Computed values

compound; space group; system; functional; remark; result; measured
GdPt5 intermetallic; P6/mmm; -; PET-OMat-S (machine-learned potential); -; "C44 75.67 GPa; VRH Poisson's ratio 0.313; vL (polycrystal) 4.078 km/s; speed of sound (shear waves, polycrystal) 2.129 km/s; Debye temperature from elastic constants 268.3 K"; -
ordered Hf0.4Zr0.6O2; R-3m; at p = 7.5 GPa; DFT (PBE); -; relative change in volume ΔV/V0 -2.869 %; -
Li2TaVO6 (lithium tantalum vanadium oxide); C2/m; -; DFT (PBE); doubtful: it includes the strain energy of another functional's geometry; ΔHf -2.46 eV atom⁻¹; -
PdSe2O5; C2/c; (010) in-plane biaxial strain of -3%; rev-vdW-DF2; -; "E_strain 5.134 meV atom⁻¹; average of the two in-plane principal stresses (tension taken as positive) -1.748 GPa"; -
BaZnF4 (barium zinc fluoride); Cmc21; under uniaxial strain of +1% in the [100] direction, other dimensions fixed; DFT (r2SCAN); without LO-TO splitting; highest phonon wavenumber at q = 0 (without LO–TO splitting) 485 1/cm; -
corundum-type Ga2O3; -; at p = 6 GPa; GW (G0W0 from PBE); -; theoretical Eg 4.47 eV; Ga2O3 (α, corundum, R-3c) at ambient pressure: band gap 5.1 eV
Se; C2/m; -; DFT (PBE); -; average electron speed at the Fermi level 5.678 10⁵ m/s; -
Ga3PAs2; Imm2; -; DFT (PBE); -; "a-axis lattice constant 4.004 Å; b-axis length 12.01 Å; c 5.663 Å; D_calc 4.756 g cm⁻³; nearest-neighbor distance averaged over all atoms 2.421 Å"; -
GeSSe; P3m1; (0001) in-plane biaxial strain of -0.8%; PBE+D3; -; "E_strain 1.191 meV atom⁻¹; average of the two in-plane principal stresses (tension taken as positive) -0.990 GPa"; -
CdCl2 (cadmium chloride); R-3m; (0001) in-plane biaxial strain of -1.5%; rev-vdW-DF2; without LO-TO splitting; highest phonon wavenumber at q = 0 (without LO–TO splitting) 228 1/cm; -
rock-salt CrN; Fm-3m; -; DFT (r2SCAN); not the ground state; magnetization M 1.47 μ_B/atom; -
VWN2; Imm2; -1% uniaxial strain along [100]; DFT (PBE); -; "average DOS within approximately ±0.2 eV of the Fermi level 0.519 states/eV per atom; average electron speed at the Fermi level 3.939 10⁵ m/s; E_strain 1.858 meV atom⁻¹; uniaxial stress (+ tensile, − compressive) -6.228 GPa"; -
Zn2SiMoO7; Cm; -; DFT (PBEsol); -; theoretical smallest valence-to-conduction band gap at the same k-point 2.308 eV; -
PtMn; P4/mmm; -; DFT (PBEsol); not the ground state; incompressibility 176 GPa; -
Sn3Zr3C4Ge2; P3m1; -; rev-vdW-DF2; -; average DOS within approximately ±0.4 eV of the Fermi level 0.348 states/eV per atom; -
WMoS4; P-6m2; -; optB88-vdW; doubtful: it includes the strain energy of another functional's geometry; ΔHf -1.04 eV atom⁻¹; -